DFT results

crystal  symmetry  system  method  remark  result  measured
In2CuGe2N5  Pmmm, #47  -  r²SCAN  the magnetic order is undecided  highest magnetic moment on any atom 0.23 Bohr magnetons; saturation magnetic polarisation Js 0.00 T; magnitude of the spin polarization at the Fermi level 0.00 %; energy by which FM order is favored over the best competing order -2 meV per magnetic atom  -
MoSbO5  Cc, #9  -  r²SCAN+rVV10  -  cell volume per atom 12.7 Å³ per atom  -
Ni3MoO6  R3  -  r²SCAN+U  -  net spin moment 0.00 Bohr magnetons per atom  -
AlCdGeAs3  C2, #5  -  r²SCAN+rVV10  -  cell volume per atom 24.2 Å³ per atom  -
Ni5O6  C2/m  -  r²SCAN+U  the magnetic order is undecided  highest magnetic moment on any atom 1.66 Bohr magnetons; saturation magnetic polarisation Js 0.22 T; energy by which FM order is favored over the best competing order -46 meV per magnetic atom  -
MoNaO2  R-3m, #166  -  r²SCAN+U  -  net spin moment 0.00 Bohr magnetons per atom  -
Mo3TcC2  Pc  -  r²SCAN  -  cell volume per atom 12.2 Å³ per atom  -
ZrO(NO2)2  Imm2  -  r²SCAN+rVV10  -  cell volume per atom 13.6 Å³ per atom  -
BaPbCr2O5  P1  -  r²SCAN+U  -  highest magnetic moment on any atom 2.43 Bohr magnetons; saturation magnetic polarisation Js 0.00 T; energy by which FM order is favored over the best competing order -18 meV per magnetic atom  -
ScHfC2N5  P-1  -  r²SCAN+rVV10  -  net spin moment 0.00 Bohr magnetons per atom  -
Mn3V4LiNa8H24  Pm-3m, #221  -  r²SCAN+rVV10  -  net spin moment 0.50 Bohr magnetons per atom  -
Be7O4N2  P6_3/mmc, #194  -  r²SCAN+rVV10  -  calculated density 2.89 g/cm^3; decomposition energy ΔEd (compound minus competing phases) 44 meV atom⁻¹; cohesive energy (E_coh) 6.01 eV atom⁻¹  -
VHf4C3P2  P-3m1, #164  -  r²SCAN  -  ΔHf -1.11 eV atom⁻¹  -
Ni2Mn  I4/mmm, #139  compare: mixture  DFT-LDA  -  volume V calculated within the local density approximation (LDA) 10.25 Å³ per atom; E_form calculated within the LDA -0.015 eV atom⁻¹; maximum atomic moment m_max within the LDA 2.17 Bohr magnetons  -
Mg4Ni2TcO8  Pmmn  -  r²SCAN+U  -  modulus of rigidity (G) 97 GPa; elastic modulus (E) 241 GPa  -
Ca2BaO3  I4/mmm, #139  -  r²SCAN  -  calculated minimum direct band gap 2.56 eV  -
Ti2MnNiN4  Pmmn, #59  -  r²SCAN  -  cell volume per atom 10.9 Å³ per atom  -
β-Mg3As2  P-3m1, #164  -  r²SCAN  -  incompressibility 59 GPa  -
SnGa4Sb2Te  I-42m, #121  -  r²SCAN+rVV10  -  modulus of rigidity (G) 30 GPa; elastic modulus (E) 76 GPa  -
BaY2Te4  P2/m  no spin  r²SCAN  -  ΔHf -1.81 eV atom⁻¹  -
PdVGe  Pnma, #62  -  r²SCAN  -  cell volume per atom 15.2 Å³ per atom  -
HfO(CO3)  P21/c  no spin  r²SCAN+rVV10  -  cell volume per atom 11.3 Å³ per atom  -
BiGdO3  P6_3/mmc, #194  -  r²SCAN  -  calculated density 8.25 g/cm^3; decomposition energy ΔEd (compound minus competing phases) 179 meV atom⁻¹; cohesive energy (E_coh) 5.32 eV atom⁻¹  -
Ti11Ni9Pt4  C2/c  -  r²SCAN  -  net spin moment 0.00 Bohr magnetons per atom  -
Rh2Sc  Fd-3m, #227  -  r²SCAN  -  calculated density 8.58 g/cm^3; decomposition energy ΔEd (compound minus competing phases) 55 meV atom⁻¹; cohesive energy (E_coh) 5.70 eV atom⁻¹; N(EF) 0.57 per eV per atom  -
Al2GeSiTe6  Cm, #8  -  r²SCAN+rVV10  -  ΔHf -0.31 eV atom⁻¹  -
CuAsF6  R-3, #148  -  r²SCAN  -  calculated minimum direct band gap 0.11 eV  -
Bi2O3  C2/c, #15  -  r²SCAN  -  modulus of rigidity (G) 23 GPa; elastic modulus (E) 61 GPa  Bi2O3 (β (tetragonal)): Young's modulus = 90 GPa (490 nm film on fused quartz, (021) oriented, nanoindentation)
Hf4PtN3  P6_3/mmc, #194  -  GGA-PBEsol  -  modulus of rigidity (G) 107.2 GPa; elastic modulus (E) 280 GPa  -
FeLi3O4  P2/c, #13  -  r²SCAN+U  -  modulus of rigidity (G) 77 GPa; elastic modulus (E) 184 GPa  -
ZnGe2(NH3)2(CH3)2S4  I2_12_12_1, #24  (1 0 0) surface  r²SCAN  -  surface energy γ 0.15 J/m2  -
Cr4CoTe8  P-3m1, #164  -  r²SCANh  the magnetic order is undecided  highest magnetic moment on any atom 3.30 Bohr magnetons; saturation magnetic polarisation Js 0.40 T; energy by which FM order is favored over the best competing order 20 meV per magnetic atom  -